First-principles data

Within PBE, monoclinic ScInO₃ [No. 8] is found to have a mean radius of the first coordination shell around the indium site of 2.185 Å.
rhombohedral InAlO₃ [No. 146] was studied in PBE (remark: doubtful: the result may have an error that comes from the set-up or the analysis), where its mean radius of the first coordination shell around the indium site equals 2.166 Å.